Calculated properties

r²SCAN run on gallium(III) nitride, (Si_Ga + N_i) complex, charge +1, Cs symmetry, local vibrational mode: the 8th highest of 11, in a phonon gap (remark: its lab check passed, but had no case like this) finished: ν_harm(¹⁵N) − ν_harm(¹⁴N) for isotopic substitution of the defect N = -4.6 1/cm, isotopic shift Δν in the harmonic approximation (³⁰Si relative to ²⁸Si at the Si atom of the defect) = -1.4 1/cm
HSE run on Ta adatom on a freestanding 2H-MoS2 monolayer (remark: the same atoms are lower as another defect; not checked against measurements) finished: binding energy of the free neutral atom to the sheet (positive if bound) = 2.62 eV
ωB97M-V//ωB97X-D3(BJ) run on gas-phase ion-pair formation e⁻ + GeH3(NMe2) → GeH3⁻ + NMe2⁺ (rearranged) + e⁻ (remark: not checked against measurements) finished: thermodynamic threshold (T = 0 K) = 7.10 eV
r2SCAN+rVV10 with HSE06 band edges run on B1 lead sulphide, Si_S defect (remark: such peaks were too low in GaN; this method missed its lab check on levels) finished: vertical emission energy for radiative electron capture by the -1 state = 0.47 eV
r2SCAN on PBEsol geometries run on titanium disilicide (Fddd), rhodium atoms randomly occupying titanium lattice sites, 36% of Ti sites, equivalent to 11.9 per 100 total lattice sites finished: rough proportion of the projected density of states (PDOS) at the Fermi energy due to titanium = 52 %, rough proportion of the projected density of states (PDOS) at the Fermi energy due to silicon = 22 %, rough proportion of the projected density of states (PDOS) at the Fermi energy due to rhodium = 26 %
transition-state theory on rev-vdW-DF2//r2SCAN+rVV10 run on α-cristobalite SiO2(101) with 4.9 single silanols per nm², reaction O-H* + Ti(OEt)4 → O-Ti(OEt)3* + EtOH (first ligand exchange), 1.63 nm² cell (remark: r2SCAN+rVV10 missed its lab check on barriers; the products lie above the transition state) finished: decadic logarithm of the unimolecular rate constant (s⁻¹) for reaction of the adsorbed complex at 100 °C = 9.5, decadic logarithm of the unimolecular rate constant (s⁻¹) for reaction of the adsorbed complex at 200 °C = 10.2, decadic logarithm of the unimolecular rate constant (s⁻¹) for reaction of the adsorbed complex at 300 °C = 10.6, decadic logarithm of the unimolecular rate constant (s⁻¹) for reaction of the adsorbed complex at 400 °C = 10.9
HSE06 (partly with r2SCAN force constants) + T-matrix and Boltzmann transport run on wurtzite ZnO (P63mc), Cr on Zn's site, charge +1, 3 unpaired electrons, no free-carrier scattering, 1e20 defects/cm³ (remark: the same calculation in r2SCAN missed its lab check on dopants that give free carriers; the defect's scattering is probably a little low; leaves out scattering by the defect's spin or reorientation) finished: mean phonon scattering rate at 1.5 THz due solely to defect-induced IFC changes = 9.0 ns⁻¹, mean phonon scattering rate at 2 THz due solely to defect-induced IFC changes = 32 ns⁻¹, mean phonon scattering rate at 3 THz due solely to defect-induced IFC changes = 31 ns⁻¹, mean phonon scattering rate at 4 THz due solely to defect-induced IFC changes = 17 ns⁻¹
optB88-vdW//rev-vdW-DF2 run on SiH2I adsorbed on Si-terminated tetragonal MoSi2(112) precovered with 3.6 (Cp) per nm², slab cell with a surface area of 1.65 nm² (remark: the same calculation in rev-vdW-DF2 missed its lab check on clean surfaces; the layer rearranges into a higher form than its reference, and a lower one may exist; the search may have missed a lower arrangement of the layer) finished: energy of formation from SiH4(g), HI(g) and H2(g) = -0.84 eV
DD-RSH-CAM run on Si₂CN₄ (silicon carbodiimide nitride) (Aea2, no. 41), substitutional Er impurity at the C site (remark: a charge may not be stable; an unsure finite-size correction; the carriers may be the host's own; this method missed its lab check; 4f levels left out) finished: transition level (4−/5−) above Ev = 7.38 eV, transition level (4−/5−) below Ec = 0.08 eV
PBEsol on HSE06 geometries run on monoclinic zirconium oxide, In_Zr defect, charge +1, spin 1, about C1 symmetry, nucleus: In with 6 O at 2.08 to 2.34 Å, part of the defect, 2.21 Å from the atom with the most spin (remark: a lower, rearranged state exists; the isotropic part lacks core polarization) finished: ¹¹⁵In isotropic hyperfine constant = -78.0 MHz, axial component of the ¹¹⁵In hyperfine tensor, (A∥ − a_iso)/2 = 1.42 MHz
DD-PBE0 run on Cl on O's site in amorphous In-Ga oxide (In:Ga = 1:5) (remark: a learned potential made the glass; not checked against measurements) finished: O vacancy filling energy standard deviation across sites (½Cl2 as the source, initial charge 0, final charge +1, Fermi energy at the CBM) = 0.44 eV
DD-PBE0 on HSE06 geometries run on monoclinic HfO2 (P21/c), C on O's site next to Y on Hf's site, charge +2, spin 1/2, on the O site with 3 Hf at a mean 2.08 Å, about C1 symmetry, nucleus: Hf with 6 O at 2.06 to 2.22 Å and 1 C at 2.30 Å, 2.3 Å from the atom with the most spin finished: ∫(ρ↑ − ρ↓) dV over the atom's Voronoi cell = 0.096 electrons
r2SCAN on HSE06 geometries run on α-quartz germanium oxide, (Al_Ge + H_i) complex, charge +1, spin 1/2, about C1 symmetry, nucleus: O with 1 Al at 1.82 Å and 1 Ge at 1.83 Å, with the most spin (remark: HSE06, which gave the structure, may spread the hole too far) finished: quadrupolar coupling constant χ of oxygen-17 = -8.91 MHz, ∫(ρ↑ − ρ↓) dV over the atom's Voronoi cell = 0.648 electrons
GGA-PBEsol run on titanium (P6_3/mmc), substitutional Ta on the Ti site at a prismatic ⟨a⟩ edge dislocation, b = 1/3⟨11-20⟩, line direction [0001], slip plane (1-100), one defect per 9.2 Å of dislocation line finished: dNN(Ta) in the bulk = 2.86 angstrom, Löwdin partial charge of Ta in bulk material = -0.27 e
r2SCAN ΔSCF run on amorphous In-Ga-Zn oxide (In:Ga:Zn = 3:2:1), In atom (neighbours O at 2.08, 2.11, 2.13 and 2.18 Å; H at 1.84 Å; nearest metal Zn at 3.27 Å; 1.84 Å from the defect) at an O vacancy holding one H (charge -1; as H on metal; the missing O was bonded to 4 In; nearest metals In at 1.9 Å, In at 2.1 Å, In at 2.4 Å, In at 2.9 Å and Ga at 3.5 Å) (remark: not checked against measurements; a learned potential made the glass; it may ionize in a larger cell; metals trap two of the electrons, and in HSE06 such forms are almost never as stable as charge +1; without the cell's charged background, about 0.2 eV higher per unit of positive charge) finished: XPS chemical shift ΔEb of the In 3d level relative to its mean in the defect-free film = -0.11 eV
PBE0-D3(BJ)/SMD//B3LYP-D4 run on Si–Ge oxidation by HO2⁻(aq) in SiGe modeled as the SiH2(GeH3)-GeH3 cluster, with 2 extra water molecules treated explicitly, 1 mol L⁻¹ etchant, oxidation via a multistep mechanism (remark: this method missed its lab check; the change with temperature is unreliable; ωB97M-V's barriers for Ge and SiGe are far above those from measured etch rates) finished: log10 of the Eyring rate constant per bond (s⁻¹) at 80 °C and 1 M etchant = 4.5
rev-vdW-DF2 on r2SCAN+rVV10 geometries run on amorphous SiO_x (x = 1.75) in a supercell of composition Si40O70, one N2 molecule, most stable location in one simulation box, center-to-nearest-atom distance in undisturbed glass: 3.23 Å, shortest contact: N···O 3.11 Å (remark: not checked against measurements; the glass is a bond-switching model) finished: solution energy (relative to the free gas, negative if bound) = -0.26 eV
GGA-PBEsol run on adsorbed Al monomer on fully F-capped Si(111) (one F per topmost Si) (remark: the same calculation in r2SCAN+rVV10 missed its lab check on metal adatoms; an idealized termination) finished: E_ads (vs. isolated atom, negative = bound) = -1.947 eV
RPBE//rev-vdW-DF2 run on the reaction AlH(Cp)* → AlH* + (Cp)* on Al/Cu-terminated η2-CuAl(001) (axes b < c < a) finished: transition-state energy relative to the adsorbed reactant = 0.44 eV
LAK on r2SCAN geometries run on amorphous Ga-Zn-O with Ga:Zn = 2:1, Zn atom (bonded to 4 O; 3.82 Å from the defect) at an O vacancy holding one H (charge -1; as H on metal; the missing O was bonded to 2 Ga and 2 Zn; nearest metals Ga at 1.8 Å, Zn at 2.1 Å, Zn at 2.1 Å, Ga at 2.4 Å and Ga at 3.3 Å) (remark: such values missed their lab check; a learned potential made the glass; metals trap two of the electrons; includes a lasting rearrangement of the glass) finished: zinc-67 quadrupolar coupling C_Q = 9.3 MHz
r2SCAN ΔSCF on r2SCAN+rVV10 geometries run on clean (100) surface of TiN, C atom (bonded to 2 H, C and Ru) of intact adsorbed RuCpEt(CO)2, 0.86 nm⁻² coverage (remark: not checked against measurements) finished: core-level C 1s binding-energy shift (relative to C bonded to 2 H, C and Ru in gaseous RuCpEt(CO)2, after adding the adsorbate-free surface's work function) = -2.15 eV, initial-state part of the C 1s shift (relative to C bonded to 2 H, C and Ru in gaseous RuCpEt(CO)2, after adding the adsorbate-free surface's work function) = -0.26 eV, final-state (screening) part of the C 1s shift (relative to C bonded to 2 H, C and Ru in gaseous RuCpEt(CO)2, after adding the adsorbate-free surface's work function) = -1.89 eV
rev-vdW-DF2 run on NH3 adsorbed on Ru/Si-terminated CsCl-type RuSi(110) precovered with 10.3 Si per nm², 0.97 nm² cell finished: d(N_ads–Si_surf), shortest = 2.01 angstrom, largest N-H bond length inside the adsorbate = 1.04 angstrom
r²SCAN run on wz-AlN:Mg,W with 25% Mg and 8.33% W as percentages of all cation sites, fully relaxed, one Al32Mg12W4N48 SQS, lowest unconstrained polarization switching pathway found for 48 f.u. (remark: not checked against measurements) finished: barrier height for polarization switching = 79.3 meV per formula unit
optB86b-vdW on r2SCAN geometries run on zirconium (P6_3/mmc), Hf_Zr defect (remark: not checked against measurements) finished: solution energy of Hf relative to bulk Hf = 0.00 eV
harmonic transition-state theory on optB88-vdW//rev-vdW-DF2 run on the reaction H2* → 2 H* on Ru(10-15) precovered with 2.4 Me-amd per nm², 1.69 nm² cell, Me-amd: N,N'-dimethylacetamidinate (remark: the same calculation in rev-vdW-DF2 missed its lab check on clean surfaces' barriers; an adsorbed state may be short-lived; it may split as it lands) finished: log10(kf/s⁻¹) at 200 °C = 8.7, log10(kf/s⁻¹) at 300 °C = 9.4, log10(kf/s⁻¹) at 400 °C = 10.0
LAK on r2SCAN geometries run on amorphous Ga-Zn-O with Ga:Zn = 5:1, O atom (neighbours Ga at 1.86 Å (which has 4 O), Ga at 1.89 Å (4 O), Ga at 1.98 Å (4 O); 1.81 Å from the defect) at an O vacancy (charge +2; the missing O was bonded to 3 Ga; nearest metals Ga at 1.8 Å, Ga at 2.4 Å, Ga at 2.6 Å, Ga at 2.9 Å and Ga at 3.3 Å) (remark: such values missed their lab check; a learned potential made the glass; includes a lasting rearrangement of the glass) finished: NQCC C_Q for ¹⁷O = 5.35 MHz, EFG tensor asymmetry = 0.40
r²SCAN run on carborundum (P6_3mc), tin on the silicon sublattice at a threading edge dislocation with b = 1/3⟨11-20⟩, 4H, Burgers vector b = 1/3⟨11-20⟩, dislocation line ∥ [0001], (1-100) glide plane, most stable core found, one defect every 10.1 Å along the dislocation (remark: this method missed its lab check in Si; may not be converged with the cell's size; a better reconstructed core would probably bind less) finished: defect–dislocation interaction energy, attraction counted as positive, Fermi energy 0.69 eV above the valence band edge = 2.47 eV, defect–dislocation interaction energy, attraction counted as positive, Fermi energy 1.38 eV above the valence band edge = 2.47 eV
optB88-vdW//rev-vdW-DF2 run on the reaction CoCl2* → CoCl* + Cl* on Si-terminated CoSi2(111) precovered with 6.3 I per nm², 1.12 nm² cell (remark: the same calculation in rev-vdW-DF2 missed its lab check on clean surfaces' barriers; the layer has a lower arrangement that the search missed; the saddle has no imaginary mode on a rigid slab; counts from the reactant's rearranged layer; the top may be too high, as its layer is in a higher form than the reactant's) finished: reverse activation barrier from the separately adsorbed products = 1.53 eV, transition-state energy relative to the gas-phase reactant = -1.55 eV, change in transition-state energy from the clean surface, with both energies relative to the gas = 1.56 eV
r2SCAN on HSE06 geometries run on aluminium nitride, (S_N + Ti_Al) complex, charge 0, spin 1, about C3v symmetry, nucleus: Al with 4 N at 1.86 to 1.94 Å, 2.72 Å from the atom with the most spin, mean of 3 alike (remark: the isotropic part lacks core polarization) finished: a_iso(²⁷Al) = 2.59 MHz, ²⁷Al dipolar hyperfine coupling b (A∥ = a_iso + 2b) = 0.62 MHz
r2SCAN+rVV10//rev-vdW-DF2 run on the reaction PtCl2(CO)2* → PtCl(CO)2* + Cl* on Si-terminated PtSi(011) (axes b < a < c) precovered with 15.8 Si per nm², 1.58 nm² cell (remark: the same calculation in rev-vdW-DF2 missed its lab check on clean surfaces' barriers; the surface itself rearranges; an adsorbed state may be short-lived; the barrier may be too high, as the path starts above the reactants' lowest state; the saddle has no imaginary mode on a rigid slab; the search may have missed a lower arrangement of the layer; the saddle is mainly another motion than the bond's breaking) finished: transition-state energy relative to the adsorbed reactant = 0.34 eV
r2SCAN+rVV10 run on non-polar orthorhombic (Pbcn) ZrO2 with Ba on 6.25% of the cation sites and Ta on 12.5% of the cation sites, stress-free, one quasi-random Zr26Ta4Ba2O64 cell finished: V per cation = 36.85 Å^3
ωB97X-D3(BJ) run on gas-phase reaction Si(CH3)2(N(CH3)2)2 + Si(OH)3(Si(OH)3) → Si(CH3)2(N(CH3)2)(Si(OH)3) + Si(OH)3(N(CH3)2), second reactant: a molecular model of an oxygen vacancy, which is an Si-Si bond; surface modeled: silica finished: Si-Si distance (new bond in the first product) = 2.33 Å, Si-Si Mayer bond order (new bond in the first product) = 0.89, Hirshfeld partial charge on Si at the reaction center of the first product = 0.31 e, length of the newly formed Si–N bond in the second product = 1.70 angstrom, Mayer bond order of the new Si-N bond in the second product = 1.18, charge on the silicon centre in the second product by Hirshfeld partitioning = 0.54 e